DFT results

When a Ba6 Bi3 O1(010) slab (space group #36) (outermost layer 2 Ba, subsurface Ba and 2 Bi) is calculated with r2SCAN+rVV10, the isotropic surface stress f (tensile positive) is 0.1 N/m. We ran DFT (r2SCAN) on a Ca3 Ga4 Ge2(201) slab (space group #12) (outermost layer half a layer of Ca, subsurface Ga) and found that its isotropic surface stress f (tensile positive) is 0.0 N/m. When a C2 Re1 U1(100) slab (space group #62) (outermost layer URe, subsurface C) is calculated with DFT (r2SCAN), the isotropic surface stress f (tensile positive) is 0.3 N/m. When a Fe1 Pd2(001) slab (space group #139) (outermost layer Pd, subsurface Fe) is calculated with DFT (r2SCAN), the isotropic surface stress f (tensile positive) is 1.3 N/m. We ran r2SCAN+rVV10 on a cubic antiperovskite Ba<sub>3</sub>SnO(110) slab (outermost layer half a layer of Ba, subsurface BaSnO) and found that its isotropic surface stress f (tensile positive) is 0.7 N/m. When an Al1 C1 O1 Y1(10-10) slab (space group #186) (outermost layer half a layer of Al<sub>2</sub>O<sub>2</sub>, subsurface YC) is calculated with DFT (r2SCAN), the isotropic surface stress f (tensile positive) is 2.2 N/m. We ran DFT (r2SCAN) on a Co1 La2 Si3(10-10) slab (space group #191) (outermost layer half a layer of La, subsurface 2 Si) and found that its isotropic surface stress f (tensile positive) is 0.3 N/m. When the (001) surface of TcSbO2F8 (space group P21/c) (ending in half a plane of F over half a plane of F, O, F and TcF2) is calculated with r2SCAN+rVV10, the isotropic surface stress f (tensile positive) is 0.1 N/m. We ran DFT (r2SCAN) on a half-Heusler ThNiSn(110) slab (outermost layer ThNiSn, subsurface ThNiSn) and found that its isotropic surface stress f (tensile positive) is 1.5 N/m. When a Ba5 P9(100) slab (space group #43) (outermost layer P, subsurface P, P and P) is calculated with r2SCAN+rVV10, the isotropic surface stress f (tensile positive) is 0.4 N/m. When a Hg2 Mg1 Te3(110) slab (space group #36) (outermost layer MgHgTe<sub>2</sub>, subsurface Hg<sub>2</sub>Te<sub>2</sub>) is calculated with r2SCAN+rVV10, the isotropic surface stress f (tensile positive) is 0.3 N/m. We ran DFT (r2SCAN) on the (102) surface of HgBeS2 (space group I-42d) (ending in S over Hg2Be2S2) and found that its isotropic surface stress f (tensile positive) is 0.1 N/m. When an Ag1 F6 Mg1 Ni1(010) slab (space group #15) (outermost layer Mg, subsurface 2 F and NiF<sub>2</sub>) is calculated with r2SCAN+U, the isotropic surface stress f (tensile positive) is -0.2 N/m. We ran r2SCAN+rVV10 on the (10-10) surface of SrCa8Sb6 (space group R-3) (ending in SrCa8Sb6 over SrCa8Sb6) and found that its isotropic surface stress f (tensile positive) is 0.8 N/m. When a Cu2 S2 Se1 Si1(010) slab (space group #44) (outermost layer Cu, subsurface S) is calculated with DFT (r2SCAN), the isotropic surface stress f (tensile positive) is -0.8 N/m. When the (010) surface of Ti3AuAl2 (space group Cmmm) (ending in Ti over Al) is calculated with DFT (r2SCAN), the isotropic surface stress f (tensile positive) is 1.7 N/m. When a F1 Ni1 Sb1(100) slab (space group #59) (outermost layer half a layer of F1 Ni1 Sb1, subsurface F1 Ni1 Sb1) is calculated with DFT (r2SCAN), the isotropic surface stress f (tensile positive) is -1.0 N/m. We ran DFT (r2SCAN) on a Cu1 K1 Np1 S3(010) slab (space group #63) (outermost layer K, subsurface 2 S) and found that its isotropic surface stress f (tensile positive) is -0.2 N/m. When a scandium thiophosphate(011) slab (space group #2) (outermost layer S, subsurface S, P and Sc) is calculated with r2SCAN+rVV10, the isotropic surface stress f (tensile positive) is 0.2 N/m. When a Fe4 Sc1 Si2(100) slab (space group #58) (outermost layer half a layer of Sc, subsurface Fe) is calculated with DFT (r2SCAN), the isotropic surface stress f (tensile positive) is 1.0 N/m. When a Mg2 O9 V4(10-1) slab (space group #15) (outermost layer 2 O, subsurface O) is calculated with DFT (r2SCAN), the isotropic surface stress f (tensile positive) is 0.1 N/m. We ran DFT (r2SCAN) on an O4 Sn2 Ti1(111) slab (space group #135) (outermost layer O, subsurface O (out of SnO), Sn (out of SnO) and Sn) and found that its isotropic surface stress f (tensile positive) is 0.1 N/m. We ran DFT (r2SCAN) on the (0001) surface of Ti2InN (space group P63/mmc) (ending in half a plane of In over Ti) and found that its isotropic surface stress f (tensile positive) is 3.2 N/m. We ran DFT (r2SCAN) on the (110) surface of AgHg2GaS4 (space group I-42m) (ending in half a plane of Hg over S) and found that its isotropic surface stress f (tensile positive) is 0.3 N/m. When a Ru1 Sc6 Zn5(010) slab (space group #65) (outermost layer Sc<sub>2</sub>Zn<sub>2</sub>, subsurface Sc<sub>2</sub>RuZn) is calculated with DFT (r2SCAN), the isotropic surface stress f (tensile positive) is 0.8 N/m. We ran DFT (r2SCAN) on an Al3 Cu2(10-10) slab (space group #164) (outermost layer half a layer of Al, subsurface CuAl) and found that its isotropic surface stress f (tensile positive) is 2.6 N/m. We ran DFT (r2SCAN) on the (111) surface of cubic TiS2 (space group Fd-3m) (ending in half a plane of Ti over 4 S) and found that its isotropic surface stress f (tensile positive) is -0.6 N/m. We ran r2SCAN+U+rVV10 on a Cl9 Rb3 W2(10-10) slab (space group #194) (outermost layer half a layer of RbCl, subsurface 2 Cl) and found that its isotropic surface stress f (tensile positive) is 0.0 N/m. When a Ba2 Bi1 Ir3 O12(20-1) slab (space group #12) (outermost layer half a layer of Bi, subsurface Ba) is calculated with DFT (r2SCAN), the isotropic surface stress f (tensile positive) is -0.8 N/m. When a K3 Nd1 O8 V2(100) slab (space group #11) (outermost layer half a layer of K, subsurface O) is calculated with DFT (r2SCAN) (remark: 4f levels left out), the isotropic surface stress f (tensile positive) is 0.2 N/m. We ran DFT (r2SCAN) on a Ga3 Mg9 Sr1(001) slab (space group #12) (outermost layer half a layer of MgGa, subsurface 2 Mg) and found that its isotropic surface stress f (tensile positive) is 0.9 N/m. When an eta-AuSn<sub>4</sub>(010) slab (space group #68) (outermost layer 2 Sn, subsurface Au) is calculated with DFT (r2SCAN), the isotropic surface stress f (tensile positive) is -0.9 N/m.